amorphous Ga₂O₃ with one added water molecule (intact or forming two hydroxyl groups) (at a site beside a void where it rests at charge 0 as two hydroxyls, with O bonded to Ga at 1.89 Å, Ga at 2.10 Å, and O bonded to Ga at 1.87 Å, Ga at 1.90 Å, Fermi level at the conduction band minimum, against water vapour) was studied in HSE06 (remark: a learned potential made the glass; not checked against measurements, and a related check on crystals missed; without dispersion; one site in one model; includes a lasting rearrangement of the glass), where its formation energy in charge state 0 equals -0.76 eV.
The reaction HCl(g) → HCl(surface, split or whole) on GaN (10-10) slab with every top Ga bonded to one NH₂ and every top N to one H, plus 2.0 adsorbed HCl per nm² (0.99 nm² supercell) was studied in HSE06//r²SCAN+rVV10 (remark: not checked against measurements), where its average reaction energy from zero to this coverage equals -1.48 eV and its coverage-averaged reaction energy, 1.0 nm⁻² → this coverage equals -1.60 eV.